Q: What does r2SCAN give for Heusler Ru2FeSi?
A: The volume is 13 Å³/atom.

Q: What does PBEsol give for tetragonal strontium peroxide (space group #139) (under 4 GPa pressure)?
A: The shear modulus (Hill average) is 50.83 GPa, the Young's modulus (Hill average) is 131.4 GPa, the elastic constant C11 is 196.6 GPa, the elastic constant C12 is 91.57 GPa and the elastic constant C13 is 49.78 GPa.

Task: estimate the MS2 result for monoclinic ordered PdNiGe0.5Si1.5 (space group #6) (remark: doubtful: it includes the strain energy of another functional's geometry).
Answer: energy of formation -0.4 eV/atom

Q: What does PBE+D3(BJ) give for monoclinic Ca1 Cd1 Cl4 (space group #12) (remark: without LO-TO splitting)?
A: The top optical phonon is 255 cm-1.